Calculations on tetragonal Sc₃Fe₂Zn (P4/mmm) with r2SCAN yield a reflectance (450 nm) of 42 %, a reflectance (550 nm) of 45 %, a reflectance (633 nm) of 51 % and a reflectance (650 nm) of 51 %.
Calculations on tetragonal Ti₂Ta₂In (I4/mmm) with r2SCAN yield a reflectance (450 nm) of 45 %, a reflectance (550 nm) of 51 %, a reflectance (633 nm) of 60 % and a reflectance (650 nm) of 60 %.
Calculations on cubic ordered Zr₀.₅Ti₀.₅Co (Fm3̄m) with r2SCAN yield a reflectance (450 nm) of 51 %, a reflectance (550 nm) of 47 %, a reflectance (633 nm) of 48 % and a reflectance (650 nm) of 48 %.
With r2SCAN, we obtain for ZrPtP (P-6m2) a reflectance (450 nm) of 47 %, a reflectance (550 nm) of 48 %, a reflectance (633 nm) of 48 % and a reflectance (650 nm) of 47 %.
With r2SCAN, we obtain for orthorhombic DyIrGe (Pnma) a reflectance (450 nm) of 41 %, a reflectance (550 nm) of 42 %, a reflectance (633 nm) of 41 % and a reflectance (650 nm) of 43 %.
With r2SCAN, we obtain for orthorhombic Au₅Zn₃ (Immm) a reflectance (450 nm) of 61 %, a reflectance (550 nm) of 71 %, a reflectance (633 nm) of 78 % and a reflectance (650 nm) of 80 %.
With r2SCAN, we obtain for rhombohedral BaPdZnIn (R3m) a reflectance (450 nm) of 32 %, a reflectance (550 nm) of 67 %, a reflectance (633 nm) of 66 % and a reflectance (650 nm) of 65 %.
With r2SCAN, we obtain for orthorhombic Y₂RhIn₃ (Pmm2) a reflectance (450 nm) of 47 %, a reflectance (550 nm) of 51 %, a reflectance (633 nm) of 56 % and a reflectance (650 nm) of 57 %.
Calculations on monoclinic Ta₂Pd₃Pt₄ (C2/m) with r2SCAN yield a reflectance (450 nm) of 53 %, a reflectance (550 nm) of 55 %, a reflectance (633 nm) of 54 % and a reflectance (650 nm) of 54 %.
With r2SCAN, we obtain for tetragonal In₈Ga₃Sn₄ (P4̄m2) a reflectance (450 nm) of 88 %, a reflectance (550 nm) of 87 %, a reflectance (633 nm) of 87 % and a reflectance (650 nm) of 87 %.
With r2SCAN, we obtain for tetragonal MgZrPd₆ (P4/mmm) a reflectance (450 nm) of 59 %, a reflectance (550 nm) of 62 %, a reflectance (633 nm) of 58 % and a reflectance (650 nm) of 57 %.
With r2SCAN, we obtain for rock-salt GeSe (Fm3̄m) a reflectance (450 nm) of 69 %, a reflectance (550 nm) of 77 %, a reflectance (633 nm) of 69 % and a reflectance (650 nm) of 68 %.
With r2SCAN, we obtain for orthorhombic CaAg₆Au₆ (Immm) a reflectance (450 nm) of 50 %, a reflectance (550 nm) of 73 %, a reflectance (633 nm) of 81 % and a reflectance (650 nm) of 81 %.
With r2SCAN, we obtain for La2TiRh4Ge3 (P-4m2) a reflectance (450 nm) of 47 %, a reflectance (550 nm) of 50 %, a reflectance (633 nm) of 47 % and a reflectance (650 nm) of 47 %.
Calculations on hexagonal SrNi₂Si (P6₃/mmc) with r2SCAN yield a reflectance (450 nm) of 48 %, a reflectance (550 nm) of 48 %, a reflectance (633 nm) of 47 % and a reflectance (650 nm) of 49 %.
Calculations on monoclinic Nb₂PdTe₆ (C2/m) with r²SCAN+rVV10 yield a reflectance (450 nm) of 41 %, a reflectance (550 nm) of 41 %, a reflectance (633 nm) of 44 % and a reflectance (650 nm) of 44 %.